Calculated properties

A (110) slab of Al<sub>5</sub>Ni<sub>2</sub>Pt<sub>2</sub>Ru [P4mm] (slab thickness = 6.4 Å) was studied in HSE06 (remark: doubtful), where its electronic density of states near the Fermi level (within about 0.2 eV) equals 0.323 states/eV per atom.

Within r2SCAN+SOC, a (11-20) slab of NbTaC<sub>2</sub> [R3m] (slab thickness = 6.2 Å) is found to have an electronic density of states near the Fermi level (within about 0.2 eV) of 0.371 states/eV per atom.

Within PBEsol, the (101) surface of Fe8Si [I4/mmm] (9.3 Å film) is found to have an electronic density of states near the Fermi level (within about 0.2 eV) of 1.026 states/eV per atom, a DOS spin polarization near E<sub>F</sub> of -22.65 % and a max. atomic spin moment m<sub>s</sub> of 2.706 μ_B.

Within LDA, a (110) slab of NiNb [P4/mmm] (slab thickness = 5.7 Å) is found to have an electronic density of states near the Fermi level (within about 0.2 eV) of 1.023 states/eV per atom.